Calculated properties

Within G0W0@ωB97X-D3(BJ)//ωB97X-D3(BJ), gaseous AlMe2(NiPr2) (name: (diisopropylamido)dimethylaluminium) is found to have a binding energy of occupied level 1 (counted from the highest, with levels of like energy grouped) of 8.2 eV.

Within RPBE, C at the Ir(111)/TaN(0001) coincidence interface with N-terminated WC-type TaN (one solute atom per 1.02 nm², matched at 16:13 surface cells, rotated by 13.9°, TaN strained by 2.7% and 2.7%) (remark: the same calculation in r2SCAN missed its lab check; an idealized interface, with no sites tried inside the TaN; the fracture surfaces are metastable) is found to have a Rice-Wang change in the work of separation per solute atom (negative if embrittling) (solute on the TaN fracture surface) of 0.83 eV.

Fe incorporated on the Ge sublattice in rutile germania (space group P42/mnm) (charge 0, spin 1, about D2h symmetry, nucleus: O with 3 Ge at 1.87 to 1.91 Å, 3.35 Å from the atom with the most spin, mean of 4 alike) was studied in HSE06, where its isotropic ¹⁷O hyperfine coupling a equals 0.02 MHz, its axial ¹⁷O hyperfine coupling b (A∥ = a + 2b) equals -0.27 MHz, its quadrupole coupling eQVzz/h of ¹⁷O equals 8.07 MHz, its field-gradient asymmetry η equals 0.08 and its net spin on the atom (in its Voronoi cell) equals 0.000 electrons.

Within DD-r2SCAN, a pair made of Zn incorporated on the Ga sublattice and a Ga vacancy in GaN (gallium(III) nitride) (net spin 2 μB at charge 0 and 3 μB at charge -1, in a metastable form at charge 0) (remark: the same atoms are lower as another defect; may be a broken-symmetry spin state; the spin is unsure) is found to have a mass-weighted displacement ΔQ between the charge states (0/-1) of 1.84 amu^½ Å and a largest displacement of an atom between the charge states (0/-1) of 0.17 Å.

Within RPBE, a single Sb adatom on clean ZrN(100) (unreacted with the surface) (remark: the same calculation in r2SCAN+rVV10 missed its lab check) is found to have a binding energy against the free atom (positive if bound) of 2.58 eV.

the elementary step CH3CH(CH3)OH* → CH3CH(CH3)O* + H* on CH2CHCH2-covered Mo(110) with 2.7 preadsorbed CH2CHCH2 per nm² (1.12 nm² cell) was studied in rev-vdW-DF2 (remark: this method missed its lab check on clean surfaces' barriers; the barrier may be too high, as the path starts above the reactants' lowest state; any barrier to entering the layer is left out), where its energy of the transition state relative to the gas-phase reactant equals -0.22 eV.

Within r2SCAN molecular dynamics, the recoil ejection of AlF from the surface of initially bare Al(111), then modified (added F: 7.3 per nm²) (kick along the outward normal to the group AlF as a whole with ligands that it shared with its neighbours, which has 7 Al-Al and 1 F-Al bonds to the surface and whose Al lies 4.69 Å below the highest atom, 0.83 nm² cell at 0 K, one trajectory after a recoil of 5.364 eV) is found to have a magnetic moment within the AlF's atomic spheres (at 12.7 fs) of 0.00 μB, a magnetic moment within the AlF's atomic spheres (at 23.1 fs) of 0.00 μB, a magnetic moment within the AlF's atomic spheres (at 37.01 fs) of 0.00 μB, a magnetic moment within the AlF's atomic spheres (at 53.89 fs) of 0.00 μB, a magnetic moment within the AlF's atomic spheres (at 74.13 fs) of 0.00 μB and a magnetic moment within the AlF's atomic spheres (at 97.78 fs) of 0.00 μB.

Within HSE06, Pb incorporated on the Be sublattice in wurtzite beryllia (space group P63mc) (remark: spin-orbit coupling matters here, and is left out; the host's gap may be too narrow) is found to have a transition level above valence band (-1/-2) of 8.14 eV and a transition level below conduction band (-1/-2) of 1.42 eV.

polar orthorhombic (Pca21) Hf0.25Zr0.75O2 with Ti on 3.12% of the cation sites (stress-free, one quasi-random Zr24Hf7TiO64 cell) was studied in r2SCAN+rVV10, where its mean static permittivity (at fixed strain) equals 25.3, its static permittivity along the long axis a (at fixed strain) equals 21.6, its static permittivity along b (at fixed strain) equals 27.3 and its static permittivity along the polar axis c (at fixed strain) equals 26.9.

A C atom (in C2H6N; bonded to 3 H and N; one of 2 alike) of reacted Ta(NMe2)5 (split into C8H24N4Ta (on Ge) and C2H6N (on Ge)) on clean (100) surface of germanium with p(2×2) ordering of buckled dimers (coverage 0.78 per nm²) was studied in r2SCAN ΔSCF on r2SCAN+rVV10 geometries (remark: its lab check passed, but had no case like this; other products may be lower), where its core-level C 1s binding energy (from the vacuum level of the adsorbate-free surface, calibrated to one measured line) equals 289.98 eV.

An ordered monolayer of the amine C12H27N (R-NH2 → RNH2*, R = dodecyl) on pristine (100) face of TiC (5.36 molecules per nm², 1 per cell) was studied in optB88-vdW on rev-vdW-DF2 geometries (remark: not checked against measurements; noisy by about 0.05 eV), where its work function of the uncoated surface equals 4.69 eV.

Within r2SCAN on HSE06 geometries, a pair made of a Si antisite on the Hf site and an O vacancy in zircon-type hafnium orthosilicate (charge +1, spin 1/2, about Cs symmetry, nucleus: Si with 3 O at 1.62 to 1.63 Å, with the most spin) (remark: this charge is never the stable one; the isotropic part lacks core polarization) is found to have an isotropic ²⁹Si hyperfine coupling a of -734 MHz and an axial ²⁹Si hyperfine coupling b (A∥ = a + 2b) of -48.7 MHz.

Within HSE06 on r2SCAN geometries, an O atom (bonded to 1 In and 2 Ga; 2.84 Å from the defect) at interstitial H (charge +1; as a hydroxyl; nearest metals Ga at 2.3 Å, Ga at 2.6 Å, In at 2.6 Å, In at 3.0 Å and Ga at 3.0 Å) in amorphous In-Ga-Zn oxide (In:Ga:Zn = 2:3:1) (remark: such values missed their lab check; a learned potential made the glass) is found to have a quadrupole coupling C_Q of ¹⁷O of 5.46 MHz.

Ir1 Ta1 (space group Pmma) was studied in PBEsol + Boltzmann transport (remark: the same calculation in r2SCAN missed its lab check; the phonons aren't converged; the lattice has imaginary phonons at 295 K in one or more functionals), where its phonon-limited resistivity at 373 K (along a) equals 57.8 μΩ cm, its phonon-limited resistivity at 373 K (along b) equals 31.9 μΩ cm, its phonon-limited resistivity at 373 K (along c) equals 32.7 μΩ cm and its phonon-limited resistivity at 373 K (averaged over directions) equals 37.9 μΩ cm.

Be diffusion by exchange with a vacancy in Ir (iridium) (space group Fm-3m) (on Ir's site, paired with a vacancy of Ir) was studied in optB86b-vdW on r2SCAN geometries (remark: the same calculation in r2SCAN missed its lab check on differences between solutes), where its activation energy of diffusion with equilibrium vacancies equals 3.53 eV and its activation energy of diffusion at a fixed vacancy concentration equals 1.78 eV.

Within a mean-field microkinetic model on optB88-vdW//rev-vdW-DF2 (worse than guessing on published processes), thermal ALD of Ni2Al3 on Al-terminated Ni2Al3(10-11) from Ni(dmap)2, then Al(C2H5)3 (doses: 10 Pa for 2 s then 100 Pa for 10 s, with 5 s purges, dmap: 1-dimethylamino-2-propoxide) (remark: this model missed its lab check; growth from the precursor alone may be false; the precursor already loosens a ligand as it lands; the model has no sink for the precursor's carbon, so any that stays limits growth; saturation is unsure, as dense layers rebuild the surface; growth, off the film's composition, with solid C favoured; the co-reactant alone keeps depositing its own metal; not yet steady) is found to have a net Al growth per cycle (300 °C) of 1.8 atoms/nm² and a net Ni growth per cycle (300 °C) of 2.8 atoms/nm².

the surface dissociation step SiF3I* + * → SiF3* + I* on Co/Si-terminated CoSi2(110) was studied in r2SCAN+rVV10//rev-vdW-DF2 (remark: the same calculation in rev-vdW-DF2 missed its lab check), where its activation barrier from the adsorbed reactant equals 0.33 eV and its energy of the transition state relative to the gas-phase reactant equals -0.24 eV.

The etch step (*Si)3SiBr + H2O(g) → (*Si)3Si(OH) + HBr(g) (H2O replacing Br) on Br-terminated Si(111) (one Br per surface Si atom) (1.15 nm² cell) was studied in HSE06-D3(BJ)//r2SCAN+rVV10 (remark: its k-points omit Γ, so the gap may be too wide), where its lowest unoccupied level of the slab (after the step, with any gaseous product gone, relative to vacuum) equals -4.26 eV.

Within PBE0-D3(BJ)//ωB97X-D3(BJ), the gas-phase oxidative addition Mo(CH2CHCH2)Cp(CO) + HCl → MoH(CH2CHCH2)CpCl(CO) (remark: the same calculation in ωB97M-V missed its lab check on transition metals' reaction enthalpies; a species has a lower, rearranged form; the path may end in a higher isomer of the product) is found to have a reaction enthalpy at 298 K of -129.1 kJ/mol.

Within r²SCAN, a Ga atom (bonded to 4 O; 3.38 Å from the defect) at an O vacancy (charge +2; the missing O was bonded to 3 Ga; nearest metals Ga at 1.7 Å, Ga at 2.4 Å, Ga at 2.7 Å, Ga at 2.9 Å and Ga at 3.2 Å) in amorphous Ga-Zn oxide (Ga:Zn = 5:1) (remark: such values missed their lab check; a learned potential made the glass) is found to have a quadrupole coupling C_Q of ⁷¹Ga of 13.7 MHz and a field-gradient asymmetry η of 0.34.

Within HSE06, a pair made of S incorporated on the O sublattice and Sn incorporated on the Si sublattice in quartz (silicon dioxide) (space group P3221) (charge -1, spin 1/2, about C1 symmetry) is found to have a net spin on all the O atoms of 0.31 electrons, a net spin on all the S atoms of 0.28 electrons, a net spin on all the Si atoms of 0.01 electrons and a net spin on all the Sn atoms of 0.40 electrons.

SrZrO3 (perovskite, 8 f.u.) with Y-for-Sr substitution (×2) and Sr vacancy (×1) (lowest arrangement found, stress-free, space group Pm) was studied in r2SCAN+rVV10 (remark: not checked against measurements), where its largest displacement of O from its ideal site equals 0.70 Å.

Cr diffusion by exchange with a vacancy in TiB2 (titanium diboride) (space group P6/mmm) (on Ti's site, paired with a vacancy of Ti) was studied in r²SCAN, where its Bader charge of Cr (at the transition state) equals 0.90 e, its magnetic moment of Cr (at the transition state) equals 1.02 μB, its relaxation volume (at the transition state) equals 1.5 Å³, its shortest Cr-B distance (at the transition state) equals 2.27 Å and its shortest Cr-Ti distance (at the transition state) equals 2.45 Å.

Within binary-encounter-Bethe (BEB) theory on G0W0 levels//ωB97X-D3(BJ), gaseous InMe(tBu) (name: (tert-butyl)(methyl)indium) (remark: not checked against measurements) is found to have a total electron-impact ionization cross section at 50 eV of 19.7 Å², a total electron-impact ionization cross section at 70 eV of 20.6 Å², a total electron-impact ionization cross section at 100 eV of 19.8 Å², a total electron-impact ionization cross section at 200 eV of 15.6 Å², a total electron-impact ionization cross section at 500 eV of 9.21 Å² and a total electron-impact ionization cross section at 1000 eV of 5.61 Å².

Within r2SCAN on r2SCAN+rVV10 geometries, 2H-MoTe2:S (P63/mmc, 6.25% Te-site substitution, [S] = 1.6×10²¹ cm⁻³) (bulk layered crystal, periodic array of neutral dopants, at the undoped r2SCAN+rVV10 lattice, no spin-orbit coupling) (remark: not checked against measurements) is found to have a shift of the valence band edge on doping (aligned at the host's cores) of 0.070 eV, a spectral weight kept by the valence band edge of 93 % and a share of the valence band edge on S of 4.0 %.

A Zn atom (neighbours O at 2.03, 2.10, 2.11 and 2.13 Å; H at 1.61 Å; nearest metal Zn at 3.09 Å; 1.61 Å from the defect) at an O vacancy holding one H (charge -1; as H on metal; the missing O was bonded to 2 Ga and 1 Zn; nearest metals Ga at 1.4 Å, Ga at 2.1 Å, Zn at 2.6 Å, Ga at 2.9 Å and Ga at 3.1 Å) in amorphous oxide with a metal composition of In:Ga:Zn = 1:2:1 was studied in r²SCAN (remark: such values missed their lab check; a learned potential made the glass; it may ionize in a larger cell; metals trap two of the electrons, and in HSE06 such forms are almost never as stable as charge +1), where its quadrupole coupling C_Q of ⁶⁷Zn equals -25.5 MHz and its field-gradient asymmetry η equals 0.71.

Within r2SCAN-D4/SMD//B3LYP-D4, the SiH2-Si bond along an edge of a ten-atom silicon cage with H caps, as on Si(100), under aqueous peracetic acid/HF oxidation (3 further explicit waters, etchant at 1 mol/L, its parts already together, multistep oxidation) (remark: this method missed its lab check) is found to have a Gibbs energy barrier at 25 °C (largest rise from the reactants or any minimum reached first) of 110.1 kJ/mol and a log10 of the Eyring rate per bond in s⁻¹ (25 °C, 1 mol/L of preassociated etchant) of -6.5.

the reaction Ru(EtCp)2* → Ru(EtCp)* + (EtCp)* on Al-terminated RuAl(100) precovered with 1.2 (EtCp) per nm² (1.61 nm² cell) was studied in rev-vdW-DF2 (remark: this method missed its lab check on clean surfaces' barriers; the barrier may be too high, as the path starts above the reactants' lowest state; the layer rearranges into a higher form than its reference, and a lower one may exist; the search may have missed a lower arrangement of the layer; the saddle is mainly another motion than the bond's breaking), where its activation barrier from the adsorbed reactant equals 2.56 eV and its energy of the transition state relative to the gas-phase reactant equals 1.70 eV.

Within r²SCAN, a pair made of C incorporated on the O sublattice and La incorporated on the Hf sublattice in ordered Hf0.5Zr0.5O2 (space group Pc) (an ordered alloy, in its lowest form at each charge) (remark: the pair may not be bound; not checked against measurements) is found to have a relaxation volume (charge -3, Fermi level at the valence band top) of 25.2 Å³, a relaxation volume (charge -3, Fermi level at the conduction band bottom) of 18.9 Å³, a slope of the formation energy with tensile biaxial strain in the (001) plane (charge -3, Fermi level at the valence band top) of -412 meV/% and a slope of the formation energy with tensile strain under uniaxial stress along [100] (charge -3, Fermi level at the valence band top) of -49 meV/%.

Within LAK + defect scattering theory, a pair made of O in an interstitial position and a Mo vacancy in Al8 Mo3 (space group C2/m) (vacancy on the 2a Mo site, cell with β = 101°) (remark: not checked against measurements; only the initial slope, as a whole at.% may add far less) is found to have a residual resistivity in the dilute limit (averaged over directions) of 314 μΩ cm per at.%.

A pair made of P incorporated on the C sublattice and Ti incorporated on the Si sublattice in 4H-silicon carbide (4H polytype, charge 0, spin 1/2, on the quasi-cubic site of C and the quasi-cubic site of Si, about Cs symmetry, nucleus: Ti with 4 C at 1.97 to 2.40 Å, 1 P at 2.36 Å and 1 Si at 2.63 Å, part of the defect and with the most spin) was studied in DD-PBE0 on HSE06 geometries (remark: not fully relaxed), where its net spin on the atom (in its Voronoi cell) equals 0.665 electrons.

An O atom (bonded to 3 In and 1 Zn; 3.10 Å from the defect) at an O vacancy with one H 2.7 Å away (charge -1; as H on metal; the missing O was bonded to 3 In; the metals nearest to the vacant site are Ga at 1.6 Å, In at 2.1 Å, In at 2.1 Å, In at 2.2 Å and In at 3.9 Å) in amorphous oxide with a metal composition of In:Ga:Zn = 10:1:1 was studied in r²SCAN (remark: not checked against measurements; a learned potential made the glass; it may ionize in a larger cell; metals trap two of the electrons, and in HSE06 such forms are almost never as stable as charge +1; without the cell's charged background, about 0.2 eV higher per unit of positive charge; with the core hole its sign may differ), where its initial-state O 1s binding-energy shift (relative to its element's mean in the defect-free film) equals -0.22 eV and its initial-state O 1s binding-energy shift (relative to the same atom without the defect) equals -0.01 eV.